DFT results

compound; system; method; remark; result
amorphous InGaZnO4 of low density (5.24 g/cm³); "O atom (neighbours Ga at 1.83 Å (which has 4 O), Ga at 1.87 Å (3 O), In at 2.34 Å (5 O); 2.72 Å from the defect) at an O vacancy (charge +1; the missing O was bonded to 2 Ga and 1 Zn; nearest metals Ga at 1.8 Å, Zn at 2.1 Å, Ga at 2.7 Å, Zn at 3.1 Å and Zn at 3.6 Å)"; LAK on r2SCAN geometries; "a learned potential made the glass; this form is never the stable one in HSE06"; "net s spin on the atom (in its PAW sphere) 0.008 electrons; net p spin on the atom (in its PAW sphere) 0.047 electrons"
In-Ga-Zn oxide (amorphous, 1:4:1 metal atomic ratio); "O atom (neighbours Ga at 1.94 Å (which has 4 O), Ga at 2.00 Å (4 O), Ga at 2.01 Å (4 O); 1.81 Å from the defect) at an O vacancy (charge +1; the missing O was bonded to 3 Ga; nearest metals Ga at 1.8 Å, Ga at 2.0 Å, Ga at 2.2 Å, Zn at 2.9 Å and Ga at 2.9 Å)"; LAK on r2SCAN geometries; "a learned potential made the glass; it may ionize in a larger cell; this form is never the stable one in HSE06"; "net s spin on the atom (in its PAW sphere) 0.012 electrons; net p spin on the atom (in its PAW sphere) 0.036 electrons"
amorphous In-Ga-Zn oxide (In:Ga:Zn = 5:1:6); "O atom (neighbours Ga at 1.86 Å (which has 3 O), Zn at 1.88 Å (3 O), Zn at 2.01 Å (4 O), In at 2.60 Å (6 O); 2.75 Å from the defect) at an O vacancy (charge +1; the missing O was bonded to 1 In, 1 Ga and 1 Zn; nearest metals Zn at 1.7 Å, Ga at 1.9 Å, In at 2.7 Å, Zn at 3.3 Å and Zn at 3.3 Å)"; LAK on r2SCAN geometries; "a learned potential made the glass; it may ionize in a larger cell; this form is never the stable one in HSE06"; "net s spin on the atom (in its PAW sphere) 0.004 electrons; net p spin on the atom (in its PAW sphere) 0.053 electrons"
amorphous gallium-zinc oxide (5:1 Ga:Zn); "Ga atom (neighbours O at 1.78, 1.85, 1.85 and 1.88 Å; nearest metal Zn at 2.99 Å; 3.89 Å from the defect) at an O vacancy (charge +1; the missing O was bonded to 3 Ga; nearest metals Ga at 1.6 Å, Ga at 2.0 Å, Ga at 2.1 Å, Zn at 3.1 Å and Ga at 3.1 Å)"; LAK on r2SCAN geometries; "a learned potential made the glass; this form is never the stable one in HSE06"; "net s spin on the atom (in its PAW sphere) 0.002 electrons; net p spin on the atom (in its PAW sphere) 0.002 electrons; net d spin on the atom (in its PAW sphere) 0.001 electrons"
amorphous indium-zinc oxide (1:1 In:Zn); "In atom (neighbours O at 2.06, 2.09, 2.09, 2.15 and 2.20 Å; nearest metal Zn at 3.01 Å; 4.21 Å from the defect) at interstitial H (charge 0; as H on metal; nearest metals Zn at 1.7 Å, In at 2.2 Å, Zn at 2.3 Å, In at 2.6 Å and Zn at 2.9 Å)"; HSE06 on r2SCAN geometries; "a learned potential made the glass; the structure isn't a minimum in HSE06; this form is never the stable one in HSE06"; "net s spin on the atom (in its PAW sphere) -0.001 electrons; net p spin on the atom (in its PAW sphere) 0.000 electrons; net d spin on the atom (in its PAW sphere) 0.001 electrons"
amorphous Ga-Zn oxide (Ga:Zn = 2:1); "Zn atom (neighbours O at 1.92, 1.97, 2.00 and 2.02 Å; nearest metal Zn at 3.08 Å; 4.44 Å from the defect) at an O vacancy (charge +1; the missing O was bonded to 2 Ga and 1 Zn; nearest metals Ga at 1.9 Å, Zn at 2.3 Å, Ga at 2.4 Å, Ga at 2.9 Å and Ga at 3.3 Å)"; r2SCAN; "a learned potential made the glass; this form is never the stable one in HSE06"; "net s spin on the atom (in its PAW sphere) 0.005 electrons; net p spin on the atom (in its PAW sphere) 0.003 electrons; net d spin on the atom (in its PAW sphere) 0.002 electrons"
amorphous indium-zinc oxide (1:5 In:Zn); "H atom (neighbours Zn at 1.74 Å (which has 4 O), Zn at 2.23 Å (4 O); nearest O at 2.25 and 2.30 Å) with the most spin in its sphere at interstitial H (charge 0; as H on metal; nearest metals Zn at 1.7 Å, Zn at 2.2 Å, Zn at 2.6 Å, In at 2.6 Å and Zn at 2.6 Å)"; HSE06 on r2SCAN geometries; "a learned potential made the glass; this form is never the stable one in HSE06"; net s spin on the atom (in its PAW sphere) 0.260 electrons
In-Ga-Zn oxide (amorphous, 1:3:6 metal atomic ratio); "Zn atom (neighbours O at 1.90, 1.92 and 1.96 Å; H at 1.89 Å; nearest metal Ga at 2.95 Å; 1.89 Å from the defect) at an O vacancy holding one H (charge 0; as H on metal; the missing O was bonded to 2 In, 1 Ga and 1 Zn; nearest metals In at 1.9 Å, Zn at 2.0 Å, Ga at 2.6 Å, In at 2.6 Å and Zn at 3.0 Å)"; HSE06 on r2SCAN geometries; "a learned potential made the glass; this form is never the stable one in HSE06"; "net s spin on the atom (in its PAW sphere) 0.002 electrons; net p spin on the atom (in its PAW sphere) 0.003 electrons; net d spin on the atom (in its PAW sphere) 0.002 electrons"
amorphous In-Ga-Zn oxide (In:Ga:Zn = 2:1:1); "Ga atom (neighbours O at 1.84, 1.88, 1.93 and 1.95 Å; nearest metal In at 2.97 Å; 1.8 Å from the defect) at an O vacancy (charge +1; the missing O was bonded to 1 In, 2 Ga and 1 Zn; nearest metals Ga at 1.8 Å, Ga at 1.9 Å, In at 2.2 Å, Zn at 2.2 Å and In at 3.7 Å)"; LAK on r2SCAN geometries; "a learned potential made the glass; this form is never the stable one in HSE06"; "net s spin on the atom (in its PAW sphere) 0.015 electrons; net p spin on the atom (in its PAW sphere) 0.023 electrons; net d spin on the atom (in its PAW sphere) 0.014 electrons"
amorphous indium-gallium oxide (1:5 In:Ga); "Ga atom (neighbours O at 1.90, 1.92, 1.94, 1.95 and 2.02 Å; H at 2.07 Å; nearest metal Ga at 2.90 Å; 2.07 Å from the defect) at interstitial H (charge 0; as H on metal; nearest metals Ga at 2.1 Å, Ga at 2.1 Å, Ga at 2.6 Å, Ga at 3.0 Å and Ga at 3.1 Å)"; HSE06 on r2SCAN geometries; "a learned potential made the glass; this form is never the stable one in HSE06"; "net s spin on the atom (in its PAW sphere) -0.006 electrons; net p spin on the atom (in its PAW sphere) 0.001 electrons; net d spin on the atom (in its PAW sphere) 0.013 electrons"
amorphous In-Ga-Zn oxide (In:Ga:Zn = 1:2:1); "Ga atom (neighbours O at 1.87, 1.87, 1.90, 1.92 and 2.17 Å; nearest metal Zn at 3.08 Å; 4.19 Å from the defect) at an O vacancy (charge +1; the missing O was bonded to 3 Ga; nearest metals Ga at 1.7 Å, Ga at 2.7 Å, Ga at 3.2 Å, Zn at 3.3 Å and Zn at 3.4 Å)"; LAK on r2SCAN geometries; "a learned potential made the glass; this form is never the stable one in HSE06"; "net s spin on the atom (in its PAW sphere) 0.003 electrons; net p spin on the atom (in its PAW sphere) 0.000 electrons; net d spin on the atom (in its PAW sphere) 0.001 electrons"
amorphous gallium-zinc oxide (1:1 Ga:Zn); "Zn atom (neighbours O at 1.96, 1.97, 1.98 and 2.01 Å; nearest metal Zn at 2.75 Å; 4.77 Å from the defect) at an O vacancy (charge +1; the missing O was bonded to 2 Ga and 2 Zn; nearest metals Ga at 1.8 Å, Ga at 1.8 Å, Zn at 2.3 Å, Zn at 2.4 Å and Zn at 3.5 Å)"; LAK on r2SCAN geometries; "a learned potential made the glass; this form is never the stable one in HSE06"; "net s spin on the atom (in its PAW sphere) 0.003 electrons; net p spin on the atom (in its PAW sphere) 0.002 electrons; net d spin on the atom (in its PAW sphere) 0.001 electrons"
In-Ga-Zn oxide (amorphous, 1:1:2 metal atomic ratio); "O atom (neighbours Ga at 1.94 Å (which has 4 O), Zn at 1.94 Å (4 O), Zn at 2.03 Å (4 O); 2.32 Å from the defect) at interstitial H (charge 0; as H on metal; nearest metals Zn at 1.8 Å, Zn at 1.8 Å, Ga at 2.5 Å, Zn at 2.9 Å and Zn at 3.0 Å)"; HSE06 on r2SCAN geometries; "a learned potential made the glass; the structure isn't a minimum in HSE06; this form is never the stable one in HSE06"; "net s spin on the atom (in its PAW sphere) 0.005 electrons; net p spin on the atom (in its PAW sphere) 0.152 electrons"
In-Ga-Zn oxide (amorphous, 5:1:3 metal atomic ratio); "O atom (neighbours Ga at 1.82 Å (which has 3 O), In at 2.08 Å (5 O), In at 2.19 Å (6 O); 2.92 Å from the defect) at an O vacancy (charge +1; the missing O was bonded to 1 In, 1 Ga and 1 Zn; nearest metals Ga at 1.6 Å, Zn at 1.7 Å, In at 2.3 Å, Zn at 3.4 Å and In at 3.5 Å)"; HSE06 on r2SCAN geometries; "a learned potential made the glass; it may ionize in a larger cell; this form is never the stable one in HSE06"; "net s spin on the atom (in its PAW sphere) 0.007 electrons; net p spin on the atom (in its PAW sphere) 0.057 electrons"
In-Ga-Zn oxide (amorphous, 3:2:1 metal atomic ratio); "O atom (neighbours Zn at 2.03 Å (which has 4 O), In at 2.19 Å (4 O), In at 2.21 Å (5 O), In at 2.23 Å (5 O); 3.51 Å from the defect) at an O vacancy (charge +1; the missing O was bonded to 3 In; nearest metals In at 2.1 Å, In at 2.2 Å, In at 2.3 Å, Ga at 3.0 Å and Ga at 3.4 Å)"; HSE06 on r2SCAN geometries; "a learned potential made the glass; it may ionize in a larger cell; this form is never the stable one in HSE06"; "net s spin on the atom (in its PAW sphere) 0.007 electrons; net p spin on the atom (in its PAW sphere) 0.035 electrons"
amorphous indium-zinc oxide (1:2 In:Zn); "H atom (neighbours Zn at 1.74 Å (which has 4 O), Zn at 1.79 Å (4 O), In at 2.30 Å (6 O); nearest O at 2.24 and 2.36 Å) with the most spin in its sphere at interstitial H (charge 0; as H on metal; nearest metals Zn at 1.7 Å, Zn at 1.8 Å, In at 2.3 Å, In at 2.7 Å and Zn at 3.5 Å)"; r2SCAN; "a learned potential made the glass; this form is never the stable one in HSE06"; net s spin on the atom (in its PAW sphere) 0.195 electrons
In-Ga-Zn oxide (amorphous, 2:3:1 metal atomic ratio); "In atom (neighbours O at 2.09, 2.13, 2.15, 2.24, 2.26 and 2.31 Å; nearest metal In at 3.25 Å; 3.88 Å from the defect) at an O vacancy (charge +1; the missing O was bonded to 1 In, 1 Ga and 1 Zn; nearest metals Ga at 1.7 Å, Zn at 2.0 Å, In at 2.1 Å, In at 3.2 Å and Zn at 3.5 Å)"; HSE06 on r2SCAN geometries; "a learned potential made the glass; this form is never the stable one in HSE06"; "net s spin on the atom (in its PAW sphere) 0.002 electrons; net p spin on the atom (in its PAW sphere) 0.001 electrons; net d spin on the atom (in its PAW sphere) 0.001 electrons"
In-Ga-Zn oxide (amorphous, 1:1:4 metal atomic ratio); "Ga atom (neighbours O at 1.84, 1.90 and 1.94 Å; nearest metal Zn at 2.76 Å; 1.66 Å from the defect) with the most spin in its sphere at an O vacancy (charge +1; the missing O was bonded to 1 Ga and 3 Zn; nearest metals Ga at 1.7 Å, Zn at 1.7 Å, Zn at 2.2 Å, Zn at 2.6 Å and Zn at 2.9 Å)"; LAK on r2SCAN geometries; "a learned potential made the glass; this form is never the stable one in HSE06"; "net s spin on the atom (in its PAW sphere) 0.129 electrons; net p spin on the atom (in its PAW sphere) 0.128 electrons; net d spin on the atom (in its PAW sphere) -0.002 electrons"
amorphous gallium-zinc oxide (1:5 Ga:Zn); "O atom (neighbours Ga at 1.82 Å (which has 4 O), Ga at 1.89 Å (3 O), Zn at 2.22 Å (4 O), Zn at 2.35 Å (4 O); 3.77 Å from the defect) at an O vacancy holding one H (charge 0; as H on metal; the missing O was bonded to 2 Ga and 1 Zn; nearest metals Ga at 1.9 Å, Ga at 2.0 Å, Ga at 2.5 Å, Zn at 2.5 Å and Zn at 3.1 Å)"; LAK on r2SCAN geometries; "a learned potential made the glass; this form is never the stable one in HSE06"; "net s spin on the atom (in its PAW sphere) 0.003 electrons; net p spin on the atom (in its PAW sphere) 0.064 electrons"
In-Ga-Zn oxide (amorphous, 4:2:3 metal atomic ratio); "In atom (neighbours O at 2.02, 2.06, 2.07 and 2.19 Å; nearest metal In at 3.14 Å; 4.83 Å from the defect) at an O vacancy (charge +1; the missing O was bonded to 1 In, 1 Ga and 1 Zn; nearest metals In at 1.5 Å, Zn at 2.1 Å, Zn at 2.8 Å, Ga at 3.2 Å and Ga at 3.4 Å)"; HSE06 on r2SCAN geometries; "a learned potential made the glass; this form is never the stable one in HSE06"; "net s spin on the atom (in its PAW sphere) 0.004 electrons; net p spin on the atom (in its PAW sphere) 0.003 electrons; net d spin on the atom (in its PAW sphere) 0.001 electrons"
amorphous indium-zinc oxide (1:3 In:Zn); "O atom (neighbours Zn at 1.95 Å (which has 4 O), Zn at 1.98 Å (4 O), Zn at 2.02 Å (4 O), In at 2.27 Å (4 O); 2.96 Å from the defect) at an O vacancy (charge +1; the missing O was bonded to 2 In and 1 Zn; nearest metals Zn at 1.8 Å, In at 2.2 Å, In at 2.3 Å, Zn at 3.2 Å and Zn at 3.3 Å)"; HSE06 on r2SCAN geometries; "a learned potential made the glass; it may ionize in a larger cell; this form is never the stable one in HSE06"; "net s spin on the atom (in its PAW sphere) 0.008 electrons; net p spin on the atom (in its PAW sphere) 0.061 electrons"
amorphous In-Ga-Zn oxide (In:Ga:Zn = 1:3:2); "Ga atom (neighbours O at 1.80, 1.87 and 1.90 Å; H at 1.64 Å; nearest metal Ga at 2.98 Å; 1.64 Å from the defect) at an O vacancy holding one H (charge 0; as H on metal; the missing O was bonded to 3 Ga; nearest metals Ga at 1.8 Å, Ga at 1.8 Å, Ga at 2.0 Å, Ga at 3.5 Å and Zn at 3.5 Å)"; r2SCAN; "a learned potential made the glass; it may ionize in a larger cell; this form is never the stable one in HSE06"; "net s spin on the atom (in its PAW sphere) 0.043 electrons; net p spin on the atom (in its PAW sphere) 0.053 electrons; net d spin on the atom (in its PAW sphere) 0.008 electrons"
In-Ga-Zn oxide (amorphous, 3:1:1 metal atomic ratio); "In atom (neighbours O at 2.02, 2.05, 2.09 and 2.14 Å; nearest metal In at 3.14 Å; 2.15 Å from the defect) at an O vacancy (charge +1; the missing O was bonded to 4 In; nearest metals In at 2.2 Å, In at 2.2 Å, In at 2.3 Å, In at 2.3 Å and Ga at 3.8 Å)"; r2SCAN; "a learned potential made the glass; it may ionize in a larger cell; this form is never the stable one in HSE06"; "net s spin on the atom (in its PAW sphere) 0.003 electrons; net p spin on the atom (in its PAW sphere) 0.001 electrons; net d spin on the atom (in its PAW sphere) 0.003 electrons"
In-Ga-Zn oxide (amorphous, 4:1:1 metal atomic ratio); "O atom (neighbours Ga at 1.85 Å (which has 3 O), Zn at 2.04 Å (4 O), Ga at 2.09 Å (5 O), In at 2.21 Å (5 O); 2.8 Å from the defect) at an O vacancy (charge +1; the missing O was bonded to 1 In, 1 Ga and 2 Zn; nearest metals Ga at 1.7 Å, Zn at 2.3 Å, In at 2.4 Å, Zn at 2.5 Å and Zn at 3.3 Å)"; r2SCAN; "a learned potential made the glass; it may ionize in a larger cell; this form is never the stable one in HSE06"; "net s spin on the atom (in its PAW sphere) 0.005 electrons; net p spin on the atom (in its PAW sphere) 0.043 electrons"